| Formula | Space group | System | Method | Remark | E_f [eV] |
|---|---|---|---|---|---|
| tetragonal La2Zn4Ga3Sn | No. 115 | neutral native Zn interstitial (Zn_i), 30-atom host supercell, chemical potentials taken from the elemental phases | LDA | doubtful: it includes the strain energy of another functional's geometry | 1.63 |